First-principles data

## AlCHfV [P3m1, no. 156], P3m1 order with 50% unlike pairs
optB88-vdW results
density of electronic states g(E) within roughly 0.4 eV on either side of the Fermi level: 0.513 states/eV per atom

## Al₃C₂Si [P6₃/mmc, no. 194]
r²SCAN results
density of electronic states g(E) within roughly 0.4 eV on either side of the Fermi level: 0.302 states/eV per atom

## LaP₁₂Ru₄ [Im3̄, no. 204], +1% uniaxial strain along [001]
r²SCAN results
density of electronic states g(E) within roughly 0.4 eV on either side of the Fermi level: 0.211 states/eV per atom
strain-induced change in total energy: 1.261 meV atom⁻¹
stress along the uniaxial loading direction (positive for tension): 2.608 GPa

## Ge₃Mo₂Si₅W₂ [Pm, no. 6]
GGA-PBE results
density of electronic states g(E) within roughly 0.4 eV on either side of the Fermi level: 0.160 states/eV per atom

## TaNb2Co8Ni [Pmm2]
r²SCAN results
remark: doubtful
density of electronic states g(E) within roughly 0.4 eV on either side of the Fermi level: 0.514 states/eV per atom
spin polarization near E_F: -72.44 %

## Ti2Ni2GeSi [P21/m], -0.5% biaxial strain in the (010) plane
GGA-PBEsol results
remark: doubtful: the average over energy may be far from the value at the Fermi level itself, and can even change the other way
density of electronic states g(E) within roughly 0.4 eV on either side of the Fermi level: 0.540 states/eV per atom

## WTa3SSe7 [P3m1]
LDA+SOC results
density of electronic states g(E) within roughly 0.4 eV on either side of the Fermi level: 0.520 states/eV per atom

## Mo₃N₇W₄ [P6̄m2, no. 187], P-6m2 order with 7% unlike pairs
GGA-PBE results
density of electronic states g(E) within roughly 0.4 eV on either side of the Fermi level: 0.549 states/eV per atom

## As₅Hf₅O₂ [C2/m, no. 12]
optB88-vdW results
density of electronic states g(E) within roughly 0.4 eV on either side of the Fermi level: 0.391 states/eV per atom

## IrCoSi [Pm]
r²SCAN+rVV10 results
density of electronic states g(E) within roughly 0.4 eV on either side of the Fermi level: 0.537 states/eV per atom
spin polarization near E_F: -30.19 %
maximum local spin moment: 1.715 Bohr magnetons

## NbW2MoS8 [Imm2]
PBE+D3(BJ) results
remark: doubtful: the average over energy may be far from the value at the Fermi level itself, and can even change the other way
density of electronic states g(E) within roughly 0.4 eV on either side of the Fermi level: 0.241 states/eV per atom

## monoclinic C₅Nb₆ [C2/m, no. 12], +4.5% biaxial strain in the (010) plane
optB88-vdW results
density of electronic states g(E) within roughly 0.4 eV on either side of the Fermi level: 0.356 states/eV per atom

## Fe₂PdPt [P4/mmm, no. 123], spins ferromagnetic
GGA-PBEsol results
density of electronic states g(E) within roughly 0.4 eV on either side of the Fermi level: 0.746 states/eV per atom
spin polarization near E_F: -44.01 %
maximum local spin moment: 2.862 Bohr magnetons

## AlAsGaN [Pc, no. 7]
PBE+D3 results
remark: doubtful: the average over energy may be far from the value at the Fermi level itself, and can even change the other way
density of electronic states g(E) within roughly 0.4 eV on either side of the Fermi level: 0.099 states/eV per atom

## MoS₂Se₂Ta [P3m1, no. 156], -1.5% biaxial strain in the (0001) plane
rev-vdW-DF2 results
density of electronic states g(E) within roughly 0.4 eV on either side of the Fermi level: 0.358 states/eV per atom
strain-induced change in total energy: 7.054 meV atom⁻¹
⟨σ_∥⟩ (tension positive): -3.768 GPa

## GaNi₄Si₃V₄ [P4̄3m, no. 215]
GGA-PBE results
remark: doubtful
density of electronic states g(E) within roughly 0.4 eV on either side of the Fermi level: 0.906 states/eV per atom
spin polarization near E_F: 62.64 %

## Ga₄Na₉ [Cmcm, no. 63], at 1 GPa
LDA results
remark: doubtful
density of electronic states g(E) within roughly 0.4 eV on either side of the Fermi level: 0.393 states/eV per atom

## AuNi₅Zn₆ [Pmmm, no. 47], +3% biaxial strain in the (100) plane
GGA-PBEsol results
density of electronic states g(E) within roughly 0.4 eV on either side of the Fermi level: 0.397 states/eV per atom
strain-induced change in total energy: 7.287 meV atom⁻¹
⟨σ_∥⟩ (tension positive): 2.673 GPa

## CN₂Ta₃ [P6̄m2, no. 187]
GGA-PBE results
density of electronic states g(E) within roughly 0.4 eV on either side of the Fermi level: 0.362 states/eV per atom

## ordered PdSe₁.₅S₀.₅ [P2₁, no. 4], +1% uniaxial strain along [010]
GGA-PBEsol results
remark: doubtful
density of electronic states g(E) within roughly 0.4 eV on either side of the Fermi level: 0.260 states/eV per atom

## Co3S4 [Fd-3m], +1.5% uniaxial strain along [001]
GGA-PBEsol results
density of electronic states g(E) within roughly 0.4 eV on either side of the Fermi level: 0.603 states/eV per atom
strain-induced change in total energy: 1.394 meV atom⁻¹
stress along the uniaxial loading direction (positive for tension): 2.415 GPa

## BiSb₅Se₆ [P3m1, no. 156], on the lattice of BiSb5Te6
r²SCAN+rVV10 results
remark: doubtful
density of electronic states g(E) within roughly 0.4 eV on either side of the Fermi level: 0.122 states/eV per atom

## Ag₂NiPd [Pmmm, no. 47], spins alternating (001) planes
GGA-PBE results
remark: doubtful
density of electronic states g(E) within roughly 0.4 eV on either side of the Fermi level: 0.956 states/eV per atom

## Se₂Ta [C2/m, no. 12]
optB88-vdW results
density of electronic states g(E) within roughly 0.4 eV on either side of the Fermi level: 0.438 states/eV per atom